Calculated properties

## SiO2 on 4H-SiC(0001) and (000-1) (model 4), added P atom (bonded to 3 C at 1.80 Å; 0.8 Å into the 4H-SiC from the interface at the Si face (0001) of 4H-SiC) at a C dangling bond (backed by three C, a C on a Si site of the top layer) with P in place of the C (charge +1; spin moment 1 μB; 0.8 Å into the 4H-SiC from the interface at the Si face (0001) of 4H-SiC) in a stack
hybrid DFT (HSE06) results
remark: one small model of the interface
P IAO charge (ground state): 1.02 e